## TlSe(211) with a MgO(100) overlayer
r2SCAN+rVV10 with HSE06 band edges results
valence band offset of MgO with respect to TlSe: -2.17 eV
conduction band offset of MgO with respect to TlSe: 4.00 eV

## Fd-3m TiW(100) [bcc (100)] on P3221 SiO2(01-11)
r2SCAN+rVV10 with HSE06 band edges results
remark: this method failed a lab check: a barrier's change between two metals on one substrate
n-SBH: 2.68 eV
p-SBH: 5.18 eV

## Pt(111)/Rb2TeCl6(111)
r2SCAN+rVV10 results
minimum interfacial distance: 2.67 Å
interface dipole: 1.28 eV

## PrH2(111)/Ge(111)
r2SCAN+rVV10 results
minimum interfacial distance: 3.23 Å

## interface of ZnCdSe (Zn fraction 0.1875) with Zn0.125Cd0.1875Mg0.6875Se, (001) orientation, at the in-plane lattice constant of Zn0.125Cd0.875Se
HSE06 with spin–orbit coupling results
conduction band offset of Zn0.125Cd0.1875Mg0.6875Se with respect to Zn0.1875Cd0.8125Se: 0.815 eV
valence band offset of Zn0.1875Cd0.8125Se with respect to Zn0.125Cd0.1875Mg0.6875Se: 0.446 eV
theoretical band gap Eg of Zn0.1875Cd0.8125Se: 1.48 eV
theoretical band gap Eg of Zn0.125Cd0.1875Mg0.6875Se: 2.74 eV

## P42/mnm MgF2(110) on R-3 ZnPtF6(11-20), fit 3
r2SCAN+rVV10 with HSE06 band edges results
valence band offset of MgF2 with respect to ZnPtF6: -0.797 eV
conduction band offset of MgF2 with respect to ZnPtF6: 4.57 eV

## hexagonal CdSe(0001)A/Bi2Te2S(0001), fit 2
r2SCAN+rVV10 results
work of separation W_sep: 0.347 J m⁻²
minimum interfacial distance: 3.22 Å
interface dipole: 0.473 eV

## Fm-3m NaCl(100) on R-3m RbPrSe2(10-11), fit 2
r2SCAN+rVV10 results
work of separation W_sep: 0.200 J m⁻²
minimum interfacial distance: 2.94 Å
interface dipole: 0.210 eV

## interface of InGaSb (In fraction 0.1875) with GaSb, (001) orientation, at the in-plane lattice constant of GaSb
HSE06 with spin–orbit coupling results
conduction band offset of GaSb with respect to In0.1875Ga0.8125Sb: 0.0987 eV
valence band offset of In0.1875Ga0.8125Sb with respect to GaSb: 0.0653 eV
theoretical band gap Eg of In0.1875Ga0.8125Sb: 0.425 eV
theoretical band gap Eg of GaSb: 0.589 eV

## P63/mmc Co(0001) on F-43m CuI(110)
r2SCAN+rVV10 results
remark: this method failed a lab check: work of separation
work of separation W_sep: 1.15 J m⁻²

## Fm-3m ZrO2(110) on Ima2 Ca2Al2O5(010)
r2SCAN+rVV10 with HSE06 band edges results
valence band offset of ZrO2 with respect to Ca2Al2O5: -0.364 eV
conduction band offset of ZrO2 with respect to Ca2Al2O5: -0.658 eV

## LiF(100)/ScNiSb(100)
r2SCAN+rVV10 results
work of separation W_sep: 0.460 J m⁻²
minimum interfacial distance: 2.11 Å
interface dipole: -1.52 eV

## Im-3m W(110) on Fddd TiSi2(001), fit 2
r2SCAN+rVV10 results
work of separation W_sep: 4.84 J m⁻²
minimum interfacial distance: 2.45 Å
CPD: 1.33 eV

## Na2HgO2(110) with an AlF3(10-14) overlayer
r2SCAN+rVV10 with HSE06 band edges results
valence band offset of AlF3 with respect to Na2HgO2: -4.49 eV
conduction band offset of AlF3 with respect to Na2HgO2: 3.47 eV

## Fm-3m Pt(111) on Fm-3m VH2(111)
r2SCAN+rVV10 results
work of separation W_sep: 3.29 J m⁻²
minimum interfacial distance: 1.84 Å
CPD: 1.24 eV

## Ru2Si on GaP(110)
r2SCAN with HSE06 band edges results
remark: this method failed a lab check: a barrier's change between two contacts on one III–V crystal; this method failed a lab check: a barrier's change between two nitrides or other such compounds on Si or Ge
n-SBH: 1.36 eV
p-SBH: 0.879 eV

## LiI(100)/InAs(100)
r2SCAN+rVV10 results
work of separation W_sep: 0.530 J m⁻²
minimum interfacial distance: 2.72 Å
interface dipole: -0.369 eV

## hexagonal GaN(10-10) with a BeSe(100) overlayer, fit 2
r2SCAN+rVV10 with HSE06 band edges results
valence band offset of BeSe with respect to GaN: 0.731 eV
conduction band offset of BeSe with respect to GaN: 0.867 eV

## GaF3(01-12)/HfO2(001) [Pbca], fit 2
r2SCAN+rVV10 results
work of separation W_sep: 1.87 J m⁻²
minimum interfacial distance: 1.90 Å
interface dipole: 1.64 eV

## interface of InGaN (In fraction 0.25) with AlGaN (Al fraction 0.875), (0001) orientation, at the in-plane lattice constant of GaN
HSE06 with spin–orbit coupling results
remark: this method failed a lab check: barrier for holes
valence band offset of In0.25Ga0.75N with respect to Al0.875Ga0.125N: 0.742 eV

## PdHf3O8 (space group Pnc2)
DFT-r2SCAN results
mean atomic volume: 11.8 A^3/atom

## interface of In0.625Ga0.375As0.5625P0.4375 with In0.3125Al0.6875As0.9375P0.0625, (001) orientation, at the in-plane lattice constant of InP
HSE06 with spin–orbit coupling results
conduction band offset of In0.3125Al0.6875As0.9375P0.0625 with respect to In0.625Ga0.375As0.5625P0.4375: 0.669 eV
valence band offset of In0.625Ga0.375As0.5625P0.4375 with respect to In0.3125Al0.6875As0.9375P0.0625: 0.148 eV
theoretical band gap Eg of In0.625Ga0.375As0.5625P0.4375: 0.915 eV
theoretical band gap Eg of In0.3125Al0.6875As0.9375P0.0625: 1.73 eV

## interface of InAlAs (In fraction 0.75) with In0.1875Al0.8125As0.75Sb0.25, (001) orientation, at the in-plane lattice constant of In0.75Al0.25As
HSE06 with spin–orbit coupling results
conduction band offset of In0.1875Al0.8125As0.75Sb0.25 with respect to In0.75Al0.25As: 0.749 eV
valence band offset of In0.75Al0.25As with respect to In0.1875Al0.8125As0.75Sb0.25: -0.0842 eV
theoretical band gap Eg of In0.75Al0.25As: 0.851 eV
theoretical band gap Eg of In0.1875Al0.8125As0.75Sb0.25: 1.52 eV

## CaCu2O4 (space group I41/a)
r2SCAN+U results
G-modulus: 59 GPa
elastic modulus: 153 GPa